Crystal, Symmetry, Functional, Result
chalcopyrite LiGaTe₂, -, "derived from HSE06, and from the study of doping limits (r2SCAN, against HSE06's band edges)", separation of the n-type and p-type Fermi-level pinning energies 1.49 eV
CaMgW₂O₈, P-4n2, PBE0, atomic volume 18.1 Å³/atom
MnV₂O₇, Pa-3, r2SCAN+U, incompressibility 44 GPa
InAlSe2, I4/mcm, r2SCAN+rVV10, incompressibility 38 GPa